Computed values

Within r2SCAN+D3(BJ), IF3 (Cmc21) (remark: doubtful) is found to have a volume of 17.3 A^3/atom.
Y₅SbAs₄ (Immm, #71) was studied in PBEsol, where its Debye temperature from elastic constants equals 330.7 K.
Within r2SCAN+D3(BJ), Sn₂S₃Te (Pm, #6) is found to have a ΔE_f of -0.43 eV atom⁻¹.
LaScP2 (P4/mmm) (on the lattice of LaYP2) was studied in r2SCAN, where its DOS within ~0.2 eV of E_F equals 0.059 states/eV per atom.
geikielite (magnesium titanate) (R3̄, #148) was studied in PBEsol, where its calculated VBM–CBM gap equals 3.63 eV. Measurements on MgTiO3 (R-3) find a band gap of 3.7 eV (geikielite).
Within PET-OMAD-S (machine-learned potential), PbGe3Si8 (P3m1) is found to have a ΔE_f of 0.12 eV atom⁻¹.
GaAgAu₂ (I4/mmm, #139) (on the lattice of Pt2AgGa) was studied in r2SCAN, where its lowest Γ-point phonon frequency excluding acoustic modes (imaginary reported as negative) equals 86.21 cm⁻¹.
InGa2AlSb2As2 (Cm) (-3% uniaxial strain along [001]) was studied in r2SCAN, where its volume equals 26.8 A^3/atom.
Ti₂HfSiC₄ (P3m1, #156) (+1.6% biaxial strain in the (0001) plane, other dimensions held) was studied in PET-OMat-S+D3(BJ) (machine-learned potential), where its strain energy E_s equals 7.467 meV/atom and its average in-plane normal stress (+ tensile, − compressive) equals 5.725 GPa.
Within r2SCAN, Na2Fe2OS2 (I4/mmm) (remark: without LO-TO splitting) is found to have a maximum zone-center phonon frequency (no LO-TO splitting) of 523 cm⁻¹.
Within r2SCAN+SOC, WTaCN (Pmm2, #25) is found to have a DOS within ~0.2 eV of E_F of 0.062 states/eV per atom.
rhombohedral beta-CuCNS was studied in r2SCAN (remark: doubtful: two programs disagree under PBEsol), where its average lattice thermal conductivity at room temperature equals 3.192 W/(m K), its phonon thermal conductivity κ_ph in the plane normal to c at room temperature equals 2.460 W/(m K), its c-axis component of the lattice thermal conductivity tensor at room temperature equals 4.655 W/(m K) and its Tr(κ_L)/3 at room temperature with zero isotopic mass variance equals 3.200 W/(m K).
Rb₂SeO₂F₄ (I4/m, #87) (on the lattice of Rb2TeO2F4) was studied in r2SCAN, where its static dielectric constant ε_0 equals 5.8.
Within MACE-MPA-0 (machine-learned potential), RuCoCaGe₂ (I4̄m2, #119) is found to have a bulk modulus of 93 GPa.
AuBa₂As (R3m, #160) was studied in r2SCAN (remark: doubtful), where its orientationally averaged effective hole mass (harmonic average) equals 2.812 m0.
Within PET-OMat-S (machine-learned potential), HgZn₂PbSe₂Te₂ (Cm, #8) (remark: without LO-TO splitting) is found to have a maximum zone-center phonon frequency (no LO-TO splitting) of 198 cm⁻¹.
Zn₂CdMgSe₄ (I4̄2m, #121) was studied in PBEsol, where its orientationally averaged effective hole mass (harmonic average) equals 0.281 m0, its shear modulus (VRH average) equals 20.35 GPa, its polycrystalline Young's modulus (Hill) equals 54.52 GPa, its elastic stiffness c11 equals 71.29 GPa, its elastic stiffness c12 equals 47.91 GPa and its elastic stiffness c13 equals 48.36 GPa.
Within PBEsol, W₅Ta (Cmmm, #65) is found to have a DOS within ~0.2 eV of E_F of 0.369 states/eV per atom, a shear modulus (VRH average) of 142.3 GPa, a polycrystalline Young's modulus (Hill) of 369.4 GPa, a VRH Poisson's ratio of 0.298, an isotropic aggregate V_P of 5.087 km/s and a transverse acoustic velocity v_T in polycrystalline form of 2.730 km/s.
PtMn₂Cr (P4/mmm, #123) was studied in WC (remark: doubtful: the run may have ended in a false, metastable or unconverged electronic or spin state), where its DOS within ~0.2 eV of E_F equals 1.305 states/eV per atom, its mean Fermi velocity ⟨v_F⟩ equals 2.670 10⁵ m/s and its largest on-site spin moment equals 0.000 μ_B.
stannite copper cadmium tin sulfide (I4̄2m, #121) (at 3 GPa) was studied in HSE06, where its volume equals 20.7 A^3/atom.
ScY₂CuN (P4/mmm, #123) was studied in r2SCAN, where its DOS within ~0.2 eV of E_F equals 0.528 states/eV per atom, its intraband plasma frequency ω_p (isotropic average) equals 2.596 eV, its Drude ħω_p (ab-plane component) equals 2.253 eV, its intraband plasma frequency ω_p (E ∥ c) equals 3.173 eV, its bulk resistivity × MFP, directional mean equals 25.85 10⁻¹⁶ Ω m² and its ρλ perpendicular to the c-axis equals 30.12 10⁻¹⁶ Ω m².
Within revTPSS, TaW₃ (R3̄m, #166) (on the lattice of W3Fe) is found to have a DOS within ~0.4 eV of E_F of 0.363 states/eV per atom.
Within r2SCAN+rVV10+SOC, CuMgBa (P4/nmm, #129) (on the lattice of BaMgAu) (remark: doubtful: it relaxed to a cell whose proportions differ from the given one's by over 8%) is found to have a DOS within ~0.2 eV of E_F of 0.797 states/eV per atom.
Within r2SCAN, AgHg2AlSe4 (I-42m) is found to have an orientationally averaged effective hole mass (harmonic average) of 0.221 m0.
stannite-type ZnCu₂GeTe₄ was studied in BEEF-vdW (remark: without LO-TO splitting), where its maximum zone-center phonon frequency (no LO-TO splitting) equals 209 cm⁻¹.
Within GLLB-SC, zirconium dioxide (ZrO₂) (P4₂/nmc, #137) (+2% uniaxial strain along [001]) is found to have a calculated minimum vertical band gap of 7.374 eV. Experiment gives ZrO2 (tetragonal, P42/nmc) a smallest direct gap of 5.87 eV (film, nanostructure, 5 nm layers in Al2O3 nanolaminate, Al2O3 absorption subtracted, optical transmission and reflection).
Within PBEsol, cesium peroxide (CsO) (Immm, #71) is found to have a lowest Γ-point phonon frequency excluding acoustic modes (imaginary reported as negative) of 69.70 cm⁻¹.
Within LDA, Zn2GeSiN4 (I-4) (remark: without LO-TO splitting) is found to have a maximum zone-center phonon frequency (no LO-TO splitting) of 834 cm⁻¹.
Ga₂Cd₂AuAgTe₆ (P1, #1) was studied in r2SCAN, where its mean Au–neighbor distance (4 nearest neighbors) equals 2.743 angstrom.
Co₃PtSi₄ (R3, #146) was studied in TASK, where its DOS within ~0.2 eV of E_F equals 0.401 states/eV per atom.
Within HISS, CdCu₂SiSeTe₃ (Cm, #8) (-2% uniaxial strain along [100]) is found to have a calculated minimum vertical band gap of 1.741 eV, a strain energy E_s of 2.368 meV/atom and a tension-positive uniaxial stress of -1.437 GPa.
B2 MnPd (Pm-3m) (+5.4% shear strain between [110] and [001]) was studied in HSE06 (remark: not the ground state), where its total magnetic moment per atom equals 2.42 μ_B/atom.